DFT results

AgZn2AlO4 [I-42m], (1 0 1) surface by r²SCAN (remark: may be polar) => surface energy 1.29 J/m²
β-PdBi2 by anisotropic Eliashberg theory in PBEsol => superconducting temperature by anisotropic Eliashberg theory 2.9 K [lab value: superconducting temperature 5.1 K (β, single crystal, electrical resistivity)]
Ti6Os5Hg [P4/mmm] by r²SCAN => formation energy -0.66 eV per atom
NaBaCdBi [F-43m], temperature: 300, bands: hse06, carriers: holes, doping: 19 by strained cells' stresses (r2SCAN+rVV10) => longitudinal modulus, as AMSET was given it 41 GPa
lead metaniobate [Pbcn] by r²SCAN => formation energy -2.54 eV per atom
TbReCo [P3m1] by r²SCAN (remark: 4f moments left out) => largest atomic moment 1.82 μB, magnetisation 0.00 T, size of the spin polarisation at Fermi level 0.00 %, lead of parallel spins over the best other order -12 meV per magnetic atom
W2IrAl2 [I4/mmm], (001) surface by r²SCAN => surface energy 2.32 J/m²
Pt5Si3 [C2/m] by r²SCAN => spin polarisation of the current, negative for the minority spin 0.00 %, lowest plasma frequency of any direction 3.02 eV, highest plasma frequency of any direction 4.36 eV, resistivity times mean free path 25.0 10⁻¹⁶ Ω m², resistivity times mean free path, along the best axis 19.9 10⁻¹⁶ Ω m², resistivity times mean free path, along the worst axis 36.6 10⁻¹⁶ Ω m²
Y5Ru2Bi [I4/mcm] by r²SCAN => ratio of the second-greatest to the greatest of the three principal plasma energies 0.87, share of sunlight that a flat surface absorbs 45 %, transmittance of daylight through a film 10 nm thick 25 %, plasmonic quality −ε1/ε2 at 633 nm 0.00, reflectance at 633 nm 53 %, contrast of the reflectance between polarisations at 633 nm 5 points
zinc rhodium oxide [Fd-3m] by r²SCAN => density 7.20 g/cm³, energy above competing phases -37 meV/atom, cohesive energy 4.53 eV/atom
Lu2ZrO5 [Cmcm] by r2SCAN, quasi-harmonic to first order => thermal expansion along c at 300 K by r2SCAN 5.1 10⁻⁶/K
NiZnAl10Ge2 [I4mm] by GGA-PBEsol => formation energy -0.05 eV per atom
SrWSiN4 [Pca21] by r²SCAN => net magnetic moment 0.00 μB per atom
Ti4Al7B24 [P6mm], (0001) surface by r²SCAN => surface energy 1.68 J/m²
Ta5Nb2 [P6/mmm], (21-30) surface by r²SCAN => surface energy 2.47 J/m²
RaGeO3 [P212121] by r²SCAN => shear modulus 24 GPa, Young's modulus 63 GPa